## AlTaO4 [C2/c, #15]
PBEsol results
lowest optical phonon frequency at Γ (imaginary shown as negative): 112.3 cm⁻¹

## C40 CrSi2 [P6222, #180], +1% uniaxial deformation along [0001]
PBEsol results
lowest optical phonon frequency at Γ (imaginary shown as negative): 204.8 cm⁻¹

## KLiTa2O6 [R3]
r2SCAN results
lowest optical phonon frequency at Γ (imaginary shown as negative): 40.05 cm⁻¹

## Sb2SeTe2, 2D form, +3% equibiaxial in-plane strain
PBE results
lowest optical phonon frequency at Γ (imaginary shown as negative): 39.76 cm⁻¹

## NaYAsBr [P4/mmm, #123]
PBEsol results
lowest optical phonon frequency at Γ (imaginary shown as negative): 61.50 cm⁻¹

## CdHgSeTe [R3m, #160], external pressure of 2 GPa
Stillinger-Weber (force field) results
lowest optical phonon frequency at Γ (imaginary shown as negative): 52.37 cm⁻¹

## LaB6 [Pm-3m, #221], same cell size and shape as SrB6
SevenNet-l3i5 (machine-learned potential) results
lowest optical phonon frequency at Γ (imaginary shown as negative): 104.7 cm⁻¹

## MoSe2, 2D form
PET-OMAD-S (machine-learned potential) results
lowest optical phonon frequency at Γ (imaginary shown as negative): 162.7 cm⁻¹

## Pb3Si3N8 [Pm, #6]
MACE-MPA-0+D3(BJ) (machine-learned potential) results
lowest optical phonon frequency at Γ (imaginary shown as negative): 34.58 cm⁻¹

## InAlN2 [R3m], at 8 GPa
PBEsol results
lowest optical phonon frequency at Γ (imaginary shown as negative): 132.9 cm⁻¹

## VCo2AlO6 [R3]
MACE-MPA-0 (machine-learned potential) results
lowest optical phonon frequency at Γ (imaginary shown as negative): 30.66 cm⁻¹

## SnS, 2D form, same cell size and shape as SnSe
r2SCAN results
remark: doubtful: it relaxed to a cell whose proportions differ from the given one's by over 8%
lowest optical phonon frequency at Γ (imaginary shown as negative): 61.32 cm⁻¹

## Pt2NiAg2Cu7 [Pmmm, #47]
SevenNet-0 (machine-learned potential) results
lowest optical phonon frequency at Γ (imaginary shown as negative): 56.57 cm⁻¹

## MnFeNi6 [P4/mmm]
MACE-MPA-0 (machine-learned potential) results
lowest optical phonon frequency at Γ (imaginary shown as negative): 149.0 cm⁻¹

## VNi3Si4 [Pm, #6]
MACE-MPA-0 (machine-learned potential) results
lowest optical phonon frequency at Γ (imaginary shown as negative): 127.8 cm⁻¹

## wurtzite GaAs [P63mc], -2.4% uniaxial strain along [1-100]
PBEsol+D3(BJ) results
lowest optical phonon frequency at Γ (imaginary shown as negative): 50.03 cm⁻¹